| Crystal | Symmetry | Case | Theory | Electron affinity χ [eV] |
|---|---|---|---|---|
| ordered In0.5Al0.5N | Pna2_1, #33 | (010) slab, 10.0-Å-thick slab | PBEsol | 4.31 |
| SrIn2SnO6 | R-3, #148 | (11-20) slab, 5.5-Å-thick slab | HISS+SOC | 3.55 |
| MgHf2O5 | Cmcm, #63 | (001) slab, 5.2-Å-thick slab | r2SCAN+rVV10 | 1.93 |
| iron(II) niobate (FeNb2O6) | C2/m, #12 | (001) slab, 6.0-Å-thick slab | PBEsol | 3.31 |
| MgHg2Te3 | Imm2, #44 | (010) slab, 13.8-Å-thick slab | HSE06 | 4.20 |
| Cs2AgNbS4 | Fddd, #70 | (010) slab, 10.6-Å-thick slab | r2SCAN | 3.14 |
| ordered W0.5Mo0.5SSe | P2/m, #10 | nanosheet, 2-layer stack | vdW-DF2 | 3.84 |
| lead(II,IV) oxide (Pb3O4) | Pbam, #55 | (100) slab, 10.2-Å-thick slab | HISS | 4.26 |
| ordered Sc0.25In0.5Al0.25N | I-4, #82 | (100) slab, 4.8-Å-thick slab | PBEsol | 3.83 |
| PoHgSe2 | C2/m, #12 | nanosheet, 3-layer stack | r2SCAN+D3(BJ) | 4.31 |
| InI2 | - | (001) film, about 11 Å thick, with Br for the outermost I | HSE12 | 3.71 |
| tungsten telluride (WTe2) | P-6m2, #187 | nanosheet, 1-layer | HSE06 | 3.50 |